Calculated properties

| Compound | Space group | Functional | Remark | Piezoelectric matrix element e31 (stress-charge form) [C/m2] | Piezoelectric matrix element e32 (stress-charge form) [C/m2] | Piezoelectric matrix element e33 (stress-charge form) [C/m2] | Piezoelectric matrix element e35 (stress-charge form) [C/m2] |
|---|---|---|---|---|---|---|---|
| monoclinic Ca4HoO10B3 | Cm | DFT (r2SCAN) | signs depend on the cell's orientation | 0.35 | 0.54 | -0.17 | -0.12 |